Task: estimate the r2SCAN+rVV10 result for the reaction Si-Si + HF → Si-F + H-Si of one molecule with one Si-Si bond in amorphous SiO_x (x = 1.75) in a supercell of composition Si40O70 (at one 2.29 Å bond picked for a low transition state, with the attacked Si bonded to 3 O and 1 Si, and the leaving Si to 3 O and 1 Si at angles of 100°, 109° and 120° to the bond, before the molecule comes) (remark: the glass is a bond-switching model).
Answer: Bader atomic charge Q of the attacked silicon centre 2.51 e and net Bader charge on the departing Si 2.43 e

Task: estimate the TASK result for model 2 of the a-SiO2/a-InGaZnO4 interface with a nearby O vacancy and added N (1.3 Å from interface 2 on the amorphous InGaZnO4 side) (remark: one site in one model; a metastable level in HSE06; includes a wider rearrangement of the stack; the same calculation in HSE06 missed its lab check).
Answer: (+2/+1) charge transition level above the VBM of amorphous InGaZnO4 1.23 eV and (+1/0) charge transition level above the VBM of amorphous InGaZnO4 1.17 eV

Task: estimate the r2SCAN with HSE06 band edges result for interstitial H in HfSiO4 (I41/amd) (remark: a lower state may be missing; the host's gap may be too narrow).
Answer: transition level (+/−) above Ev 4.62 eV and transition level (+/−) below Ec 2.63 eV

Task: estimate the DD-RSH-CAM result for F incorporated on the O sublattice in Pb2ZrTiO6 (#160) (Wyckoff 9b, coordination shell 1 × Ti and 1 × Zr, mean distance 2.05 Å) (remark: this method missed its lab check).
Answer: donor level (+/0) above Ev 3.08 eV and donor level (+/0) below Ec 1.31 eV